compound, system, theory, remark, result
gaseous Ga(Me-amd), "name: (N,N'-dimethylacetamidinato)gallium", binary-encounter-Bethe (BEB) theory on G0W0 levels//ωB97X-D3(BJ), not checked against measurements, peak position of the electron-impact ionization cross section 73 eV
Pt(c-CH2CH2CHCHCH2CHCHCH)(CH3)2* → Pt(CH3)2* + c-CH2CH2CHCHCH2CHCHCH* on Pt(111), -, rev-vdW-DF2, "this method puts whole depositions too far uphill; an adsorbate's ring lies on the surface, and has nearly left its metal", reaction energy at infinite separation of the adsorbed species -0.36 eV
single Rh adatom at a type-A step edge (square microfacet) of Au(111), -, transition-state theory on PBEsol with r²SCAN+rVV10's prefactor, "the same calculation in r2SCAN+rVV10 missed its lab check on barriers; the adatom is metastable, as it's lower once it enters or rearranges the surface", jump rate per path over the step edge to the lower terrace at 25 °C 0.088 s⁻¹; jump rate per path over the step edge to the lower terrace at 100 °C 42 s⁻¹; jump rate per path over the step edge to the lower terrace at 250 °C 48000 s⁻¹; jump rate per path over the step edge to the lower terrace at 400 °C 2.4e+06 s⁻¹
monolayer WSe2, "one impact of a neutral 15 eV Ar atom, incidence along the surface normal, lateral distance 0.51 Å to an Se at the top and 1.48 Å to a W 1.7 Å below the top, slab temperature 0 K, at peak projectile force", RPBE on r²SCAN geometries, "not checked against measurements; one trajectory, not a mean", "relative potential energy (reference: substrate at rest, projectile far from the surface) 10.01 eV"
gas-phase dissociative electron attachment e⁻ + CoCp(C2Me2)(CO) → CoCp(C2Me2)⁻ + CO, C2Me2: 2-butyne, r²SCAN-D4//ωB97X-D3(BJ), not checked against measurements, thermochemical threshold at 0 K 0.56 eV
rutile TiO2, "Ru-for-Ti substitution, spin state with total moment 2 μB for defect charge +2 and 3 μB for defect charge +1", r2SCAN meta-GGA, depends on the cell's size; from an extrapolated curve; such values missed their lab check, "E_rel (q = +2, from the q = +1 geometry) 0.52 eV; S (q = +2, from the q = +1 geometry) 11"
acid hydrolysis of the Si–O bond in the SiO2 cluster model Si(OH)2F-OSi(OH)3 by aqueous H3O⁺, "6 additional explicit water molecules, 1 M etchant, associative mechanism", ωB97M-V/SMD//B3LYP-D4, "this method missed its lab check; probably too high, as the hydronium must stay beside the bond", "Gibbs free energy of association of the separated reactants into the reactant complex at 25 °C 12.2 kJ/mol; G_rel of the Si–O bond-forming, H-transfer transition state TS1 (25 °C, zero at separated reactants) 55.5 kJ/mol; relative free energy ΔG of the adduct IM1 at 25 °C (separated reactants taken as zero) 50.3 kJ/mol; TS2 free energy referenced to the free reactants (H-transfer step, T = 25 °C) 55.0 kJ/mol; Gibbs free energy of the second intermediate (adduct) relative to the separated reactants at 25 °C 53.8 kJ/mol; ΔG(TS3, Si–O cleavage) vs. separated reactants at 25 °C 55.5 kJ/mol"
"H2O, assisted by NH3, cleaving the Si-Si bond of SiHF-Si in water on an edge of a ten-atom silicon cluster capped with H modelling a (100) surface", "3 additional explicit water molecules, 1 M etchant, associative mechanism", r²SCAN-D4/SMD//B3LYP-D4, this method missed its lab check; the change with temperature is unreliable, "log₁₀(k_TST/s⁻¹) per bond (80 °C, [etchant] = 1 M) 7.2"